DFT results

According to DFT (r2SCAN), Ca2InSi (Amm2) has a R at λ = 450 nm of 44 %, a R at λ = 550 nm of 44 %, a R at λ = 633 nm of 51 % and a R at λ = 650 nm of 50 %.

According to r²SCAN+rVV10, CaLa2InN (P4/mmm) has a R at λ = 450 nm of 45 %, a R at λ = 550 nm of 48 %, a R at λ = 633 nm of 47 % and a R at λ = 650 nm of 46 %.

According to DFT (r2SCAN), Y₃RhIr₂Zn₃ (P6̄2m) has a R at λ = 450 nm of 58 %, a R at λ = 550 nm of 55 %, a R at λ = 633 nm of 56 % and a R at λ = 650 nm of 57 %.

At the DFT (r2SCAN) level, SrCu₄Bi (F4̄3m) shows a R at λ = 450 nm of 59 %, a R at λ = 550 nm of 56 %, a R at λ = 633 nm of 53 % and a R at λ = 650 nm of 58 %.

At the DFT (r2SCAN) level, GdC2 (I4/mmm) shows a R at λ = 450 nm of 54 %, a R at λ = 550 nm of 62 %, a R at λ = 633 nm of 62 % and a R at λ = 650 nm of 65 %.

At the DFT (r2SCAN) level, ordered NiTe₀.₅Se₀.₅ (Cm) shows a R at λ = 450 nm of 51 %, a R at λ = 550 nm of 59 %, a R at λ = 633 nm of 65 % and a R at λ = 650 nm of 65 %.

At the DFT (r2SCAN) level, La₃Pd₄Al₂ (C2/m) shows a R at λ = 450 nm of 42 %, a R at λ = 550 nm of 51 %, a R at λ = 633 nm of 58 % and a R at λ = 650 nm of 60 %.

According to DFT (r2SCAN), Hf₂PtN (Cmcm) has a R at λ = 450 nm of 50 %, a R at λ = 550 nm of 47 %, a R at λ = 633 nm of 52 % and a R at λ = 650 nm of 52 %.